Simulation summary

Task: estimate the r²SCAN result for In3PtNa4O8 (C2/m).
Answer: hole effective mass along a direction 27° from [101] 7.1 m_0, mh* (∥ b) 18 m_0 and hole effective mass along a direction 9° from [10−1] 32 m_0

Q: What does HSE give for C9H10N4O3 (P-1)?
A: The computed E_gap is 4.50 eV.

Task: estimate the r²SCAN+rVV10 result for NiCs4P2S8 (P-1).
Answer: electron occupation of the 5p subshell per cesium atom 6.0, band center ε_5p − E_VBM of occupied Cs states -8.10 eV, electron occupation of the 3d subshell per nickel atom 8.7, band center ε_3d − E_VBM of occupied Ni states -1.08 eV, electron occupation of the 3p subshell per phosphorus atom 2.8 and electron occupation of the 3p subshell per sulfur atom 4.7

Q: What does r²SCAN+U give for FeCo2NaF8 (Cmmm)?
A: The energy separation to the next valence band of the same spin is 0.00 eV.

Task: estimate the r²SCAN result for the 151Eu Mössbauer spectrum of Al2Eu3P4 (C2/c).
Answer: average Mössbauer isomer shift (IS) referenced to EuF3 -10.2 mm/s

Q: What does r²SCAN+rVV10 give for C12H12I2N2Zn (C2/c)?
A: The electron occupation of the 2p subshell per carbon atom is 2.8, the band center ε_2p − E_VBM of occupied C states is -5.06 eV, the electron occupation of the 5p subshell per iodine atom is 5.6 and the band center ε_5p − E_VBM of occupied I states is -0.69 eV.

Task: estimate the r²SCAN result for Zn9Rh2La (I4_1/amd).
Answer: formation enthalpy -0.40 eV per atom

Task: estimate the r²SCAN result for KLiZnP2O7 (Pmc21).
Answer: zz component of the Li electric-field-gradient tensor in its principal axis system -0.11 ×10²¹ V/m², asymmetry parameter η of the Li EFG tensor 0.28, modulus of the lithium nuclear quadrupole coupling e²Qq/h 0.107 MHz, frequency of the uppermost Li NQR line 0.054 MHz, zz component of the Zn electric-field-gradient tensor in its principal axis system -2.82 ×10²¹ V/m² and asymmetry parameter η of the Zn EFG tensor 0.66